First-principles data

[r2SCAN+SOC] NbTaVC3 [P3m1], Hf_V (site 1 of 2), Hf doping level: 25%: DOS near E_F (about ±0.4 eV) = 0.369 states/eV per atom
[vdW-DF2] B2 FeCo [Pm-3m], Sc_Co, Sc doping level: 3.7%: DOS near E_F (about ±0.4 eV) = 0.961 states/eV per atom, spin polarisation near the Fermi level = -67.62 %, net μ_spin per cell = 116 μ_B, largest atomic spin magnetic moment = 2.752 μ_B
[HSE06 hybrid DFT] Cd4Pt2Ba [P4_2/mnm]: DOS near E_F (about ±0.4 eV) = 0.287 states/eV per atom
[WC] Ga3Cu3TiHf2 [Amm2]: DOS near E_F (about ±0.4 eV) = 0.458 states/eV per atom
[DFT-LDA] Hf2Al2Ti2C5 [R-3m]: DOS near E_F (about ±0.4 eV) = 0.266 states/eV per atom
[LDA (VWN)] ScTaAu8 [P4/m]: DOS near E_F (about ±0.4 eV) = 0.392 states/eV per atom
[r2SCAN meta-GGA] ordered In0.8Al0.2P0.2Sb0.8 [R3m]: DOS near E_F (about ±0.4 eV) = 0.041 states/eV per atom
[r2SCAN meta-GGA] ordered CrFe2Al0.75Ga0.25 [P-43m]: DOS near E_F (about ±0.4 eV) = 0.873 states/eV per atom, spin polarisation near the Fermi level = 23.68 %, largest atomic spin magnetic moment = 2.768 μ_B, E_mix (ref. CrFe2Al and CrFe2Ga, both F-43m) = -0.867 meV atom⁻¹
[HSE06 hybrid DFT] MnCoPd2Ni8 [P-1]: DOS near E_F (about ±0.4 eV) = 0.247 states/eV per atom, spin polarisation near the Fermi level = -17.00 %, largest atomic spin magnetic moment = 3.961 μ_B
[HSE06 hybrid DFT] ZrY14La [P4/mmm], La_Y^{0} (site 4 of 5), calculated in a cell of 32 atoms: DOS near E_F (about ±0.4 eV) = 1.328 states/eV per atom
[v2-sregTM] CrIr3Ru2 [Amm2]: DOS near E_F (about ±0.4 eV) = 0.803 states/eV per atom
[r2SCAN meta-GGA] ordered MgMo0.5W0.5Se4 [P2]: DOS near E_F (about ±0.4 eV) = 0.300 states/eV per atom, E_mix (ref. MgMoSe4 and MgWSe4, both P2/c) = -0.396 meV atom⁻¹